r2SCAN with HSE06 band edges predicts that the H interstitial in cubic InAl3As4 (P-43m) (ordered alloy, under the most favorable growth conditions for the defect, Δμ_H = -0.71 eV relative to the elemental phase) (remark: a lower state may be missing; not checked against measurements) has a formation energy at the VBM for charge state +1 of 1.12 eV, a formation energy at the VBM for charge state -1 of 3.08 eV and a formation energy ΔEf with the Fermi level at the center of the bandgap of 2.00 eV. LAK on r2SCAN geometries gives an O atom (bonded to 2 In and 2 Zn; 3.71 Å from the defect) at an O vacancy with one H 3.0 Å away (charge -1; as H on metal; the missing O was bonded to 1 In, 1 Ga and 1 Zn; the metals nearest to the vacant site are Zn at 1.6 Å, In at 2.0 Å, Ga at 2.5 Å, Zn at 3.1 Å and Zn at 3.5 Å) in amorphous InGaZnO4 (cooled at 270 K/ps) (remark: such values missed their lab check; a learned potential made the glass; it may ionize in a larger cell; metals trap two of the electrons, and in HSE06 such forms are almost never as stable as charge +1; includes a lasting rearrangement of the glass) an oxygen-17 quadrupolar coupling C_Q of -2.45 MHz. ωB97M-V/SMD//B3LYP-D4 predicts that the second TS in the Zr-O bond-breaking reaction of the ZrO2 model cluster Zr(OH)F2-OZr(OH)3 with HF2⁻(aq) (3 further explicit waters, etchant at 1 mol/L, a path on which the metal first binds the new group; at this point: Zr-F forms, Zr-O breaks and H transfer) has a Wiberg bond index of the Zr–O bond to the leaving group of 0.48, a q_IAO(central Zr) of 1.86 e, an IAO atomic charge on the departing O atom of -0.83 e and a Wiberg bond index (WBI) for the incipient Zr–F bond of 0.07. r2SCAN+rVV10 predicts that HfO2:Y (Pca2₁, 6.25% cation-site substitution, 1.56% of O sites vacant for charge balance) (film orientation (001), biaxial strain -1%, one Hf30Y2O63 SQS, switching path: uniform, via tetragonal) has a volume per cation site at the transition state of 32.99 Å3 and a calculated band-gap energy (at the transition state) of 4.25 eV. r2SCAN on HSE06 geometries gives Pb at the Mg position in rock-salt magnesium oxide (charge +1, spin 1/2, about Oh symmetry, nucleus: Pb with 6 O at 2.24 Å, part of the defect and with the most spin) (remark: the isotropic part lacks core polarization) an isotropic hyperfine splitting constant of ²⁰⁷Pb of 41213 MHz and an anisotropic ²⁰⁷Pb hyperfine constant b (A∥ = a + 2b) of 0.00 MHz. r2SCAN+rVV10 predicts that wurtzite GaN co-doped with Mg (12.5% of cation sites) and W (4.17% of cation sites) (unstressed, disorder represented by a single Ga40Mg6W2N48 quasirandom cell) has a mean Bader charge on Ga atoms of 1.66 e, a mean Bader charge on Mg atoms of 1.70 e, a mean Bader charge on W atoms of 2.48 e and a mean Bader charge on N atoms of -1.70 e. hybrid DFT (HSE06) predicts that (V_O + F) near the interface of amorphous SiO2 with overlying orthorhombic Hf0.5Zr0.5O2(100) (5.7 Å deep in a-SiO2, measured from interface 1) (remark: one site in one model) has a net spin magnetic moment in charge state +1 of 0.00 Bohr magnetons, a shortest bond length of the F atom, to Si, charge state +1 of 1.751 Å and an IAO charge of the F atom, charge state +1 of -0.46 e. DFT (r2SCAN) gives an In atom (bonded to 5 O; 3.84 Å from the defect) at an O vacancy (charge +2; the missing O was bonded to 3 Ga; nearest metals Ga at 1.7 Å, Ga at 2.1 Å, Ga at 2.2 Å, Ga at 2.5 Å and Ga at 3.3 Å) in a-InGaO (In:Ga = 1:5) (remark: not checked against measurements; a learned potential made the glass; without the cell's charged background, about 0.2 eV higher per unit of positive charge; with the core hole its sign may differ) an In 1s binding energy shift in the initial-state approximation, relative to the In mean in the pristine film of 0.27 eV and a change in the atom's initial-state In 1s binding energy on introducing the defect of -0.05 eV. hybrid DFT (HSE06) gives an O atom (bonded to 2 Si at 1.59 to 1.66 Å with an angle of 152°; 3.5 Å from the defect's centre; 0.7 Å into the Si from the interface) at P on Si's site with added H (charge +2; 2.7 Å into the Si from the interface) in a stack of SiO2/Si(001) interface (remark: one small model of the interface) an IAO atomic charge of oxygen in the electronic ground state of -0.88 e. r2SCAN-D4//ωB97X-D3(BJ) predicts that Ru(CH3O)F4 + CH3OH → Ru(CH3O)2F3 + HF (gas-phase protonolysis) (remark: the same calculation in ωB97M-V missed its lab check on transition metals' reaction enthalpies; a ground state's spin is unsure) has a ΔHr(T = 298 K) of -3.0 kJ mol⁻¹. PBEsol on r2SCAN geometries predicts that interstitial Hf in amorphous Si3N4 (charge state +3, EF at midgap, averaged over the lowest-energy site of each cell) (remark: not checked against measurements; a learned potential made the glass; the guest binds to a flaw of the glass in some cells; charge or spin leaves the guest in some cells) has an incorporation energy with respect to bulk Hf of 1.60 eV and a solution energy relative to a free hafnium atom of -5.46 eV. r2SCAN+rVV10 on rescaled rev-vdW-DF2 geometries gives I_Si in TiSi(210) (Si/Ti-terminated, site depth 5.0 Å) (lattice constants b < c < a) (remark: the same calculation in rev-vdW-DF2 missed its lab check on pure metals) an incorporation energy of I in place of Si (I supplied by gaseous HI minus ½ H2, displaced atom going to crystalline Si) of 4.08 eV. transition-state theory on rev-vdW-DF2//r2SCAN+rVV10 predicts that the reaction TiCl4 → TiCl3* + Cl* (dissociative adsorption) on monolayer MoS2, with one top S in 16 missing (1.40 nm² cell) (remark: r2SCAN+rVV10 missed its lab check on barriers; a spin crossing wasn't calculated; its electronic state is in doubt; the saddle may be that of another motion) has a log10 k_ads→TS (k in s⁻¹) at 300 °C of 3.6 and a log10 k_ads→TS (k in s⁻¹) at 400 °C of 4.7. r2SCAN-D4//ωB97X-D3(BJ) gives the gas-phase ion-pair formation e⁻ + SnCl(NMe2)2 → SnCl(NMe2)⁻ + NMe2⁺ (rearranged) + e⁻ (remark: not checked against measurements) a thermodynamic energy threshold E_thr at 0 K of 5.83 eV. hybrid DFT (HSE06) predicts that interstitial H in amorphous In-Sn oxide (In:Sn = 5:1) (mean over 10 sites with 2 In around the site) (remark: a learned potential made the glass; probably too shallow; leaves out levels buried in the valence band) has an EKS − E_CBM for the occupied H level, q = -1 of -1.46 eV. r2SCAN+rVV10 predicts that the band of the umbrella of CH3 bonded to C (3 modes per cell) at the reacting site after the step Ru(dmbd)(CO)3 → Ru(dmbd)(CO)2* + CO* (dmbd = 2,3-dimethylbutadiene) on clean Al(111) (in-plane cell area of 1.1 nm²) (remark: such values missed their lab check in r2SCAN+rVV10; the product may have lower forms) has an ω_harm (intensity-weighted mean) of 1382 cm^-1.